Simulation summary

tungsten silicide WSi2 (I4/mmm), migration of a lattice Si atom into a neighboring V_Si site, jump vector (-0.5, -0.5, -0.17) in fractional coordinates, jump length 2.63 Å
functional: r2SCAN meta-GGA
remark: not checked against measurements
forward hop barrier: 0.68 eV